According to r²SCAN molecular dynamics, the recoil ejection of TiO from the surface of initially clean TiN(100) with 1.4 O atoms added per nm² (one run with TiO recoiling as a unit at an initial 7.891 eV along the outward normal, bound to the surface by 5 Ti–N bonds, its Ti starting 1.66 Å below the uppermost atom, 0.71 nm² supercell at 0 K) has a largest displacement in the slab (as the TiO comes clear) of 0.15 Å.

According to HSE06, a pair made of a N vacancy defect and a B-for-Si substitution in sinoite (Si2N2O) (charge -1, spin 1/2, about C1 symmetry, nucleus: Si with 1 O at 1.65 Å, 2 N at 1.74 to 1.77 Å and 1 Si at 2.48 Å, 3.43 Å from the atom with the most spin) (remark: this charge is never the stable one; the isotropic part lacks core polarization) has an isotropic ²⁹Si hyperfine coupling a of -474 MHz and an axial ²⁹Si hyperfine coupling b (A∥ = a + 2b) of -19.7 MHz.

According to ωB97M-V//ωB97X-D3(BJ), the gas-phase dissociation SnMe3Et⁺ → SnMe2Et + CH3⁺ (remark: not checked against measurements) has a dissociation energy at 0 K of 4.60 eV.

According to r²SCAN, GaAs (space group F-43m) doped with 8.1×10²⁰ cm⁻³ Se occupying 3.7% of the As sublattice (periodic dopants in the neutral charge state, lattice vectors of the r2SCAN-relaxed undoped host, spin-orbit effects omitted) (remark: the same calculation in HSE06 missed its lab check) has a calculated change in the band gap on doping (between the host-like band edges) of -0.059 eV.

At the HSE06 ΔSCF on r²SCAN geometries level, a Sb-for-Si substitution in β-Si3N4 (charge +1, atom: Si with 4 N at 1.71 to 1.75 Å, 3.0 Å from the defect) (remark: such values missed their lab check; the frozen core may make Si's shifts 10 to 20% too large) shows a core-level Si 2p binding-energy shift (relative to the perfect crystal) of 0.60 eV.

At the PBEsol level, wurtzite GaN containing 50 at.% gadolinium relative to total cations (fully relaxed, one Ga24Gd24N48 SQS, uniform switching through the layered hexagonal (P6_3/mmc) structure) (remark: the same calculation in r2SCAN+rVV10 missed its lab check; real films switch at far lower fields) shows an intrinsic coercive field from the path's steepest slope (forward) of 13.9 MV/cm and an intrinsic coercive field from the path's steepest slope (backward) of 16.6 MV/cm.

According to HSE06 ΔSCF on r²SCAN geometries, a Ga atom (neighbours O at 1.82, 1.84, 1.85 and 1.90 Å; nearest metal Ga at 3.01 Å; 3.55 Å from the defect) at interstitial H (charge +1; as a hydroxyl; nearest metals Ga at 2.4 Å, In at 2.6 Å, Ga at 2.8 Å, Ga at 2.9 Å and Zn at 3.0 Å) in non-crystalline InGaZnO4 (remark: not checked against measurements; a learned potential made the glass; includes a lasting rearrangement of the glass; without the cell's charged background, about 0.2 eV higher per unit of positive charge) has a core-level Ga 2p binding-energy shift (relative to its element's mean in the defect-free film) of 0.29 eV.

At the HSE06 level, Li at an interstitial site in cubic La2O3 shows a distance from the Li atom to its nearest neighbour, O (charge 0) of 1.88 Å.

According to scalar-relativistic r²SCAN, the H + Se system (two neutral atoms in free space) (lowest-lying state found, measured from the free-atom dissociation limit) (remark: not checked against measurements) has an interaction energy (1.2 Å apart) of -2.194 eV.

According to PBEsol, the polar Pca2₁ phase of Hf0.5Zr0.5O2 with 12.5 cat.% Sc and 12.5 cat.% Ta (mechanically free, single Hf12Zr12Sc4Ta4O64 SQS, monodomain, long axis as 1, polarization as 3, sign of P taken from the fluorite reference) (remark: not checked against measurements) has an elastic constant C11 of 359 GPa, an elastic constant C22 of 379 GPa, an elastic constant C33 of 369 GPa, an elastic constant C23 of 124 GPa, an elastic constant C13 of 105 GPa and an elastic constant C12 of 139 GPa.

According to PBE0-D3(BJ)/SMD//B3LYP-D4, the reaction of H2O2 with SiH(OH)(SiH3)(SnH3) in water to give H2O and Si(OH)2(SiH3)(SnH3) (1 M in pure H2O, no dissociation, no explicit solvent waters) (remark: checked against only a few measurements) has a Gibbs energy of reaction at 25 °C of -423.5 kJ/mol.

According to r²SCAN+rVV10, α-PbO2-type TiO2 with 2 B for Ti and 1 O vacancy in 16 formula units (lowest arrangement found, stress-free, space group P1) (remark: not checked against measurements; the α-PbO2-type cell's phonons weren't tested) has a mean bond length of Ti of 1.929 Å, an effective coordination number of Ti of 5.3, a mean bond length of B of 1.385 Å and an effective coordination number of B of 3.

According to ωB97M-V without VV10//ωB97X-D3(BJ), gaseous SiMe3(OPh) (name: trimethyl(phenoxy)silane) has a dipole moment of 1.20 D.

According to r²SCAN-D4//ωB97X-D3(BJ), the gas-phase dissociation Fe(CO)(NO) → Fe(CO) + NO (remark: not checked against measurements; the double hybrid and the other functionals disagree; a ground state's spin is unsure) has a bond dissociation energy at 0 K of 2.80 eV.

At the r²SCAN+rVV10 level, polar orthorhombic (Pca21) Hf0.5Zr0.5O2 with Ti on 6.25% of the cation sites (clamped to the polar phase's (111) plane at +2% biaxial strain, in its own lowest orientation, one quasi-random Hf15Zr15Ti2O64 cell) (remark: not checked against measurements) shows an energy relative to the polar Pca21 film of 0.0 meV per formula unit.

According to r²SCAN, zinc-blende SiC (3C, F-43m) with 3.12% B substitution on the C sublattice (1.5×10²¹ dopants/cm³) (periodic dopants in the neutral charge state, lattice vectors of the r2SCAN-relaxed undoped host, spin-orbit effects omitted) (remark: not checked against measurements) has a dopant scattering potential for holes (rms matrix element times cell volume, between states 0.72 Å⁻¹ apart and 0.16 eV from the band edge) of 76 eV Å³.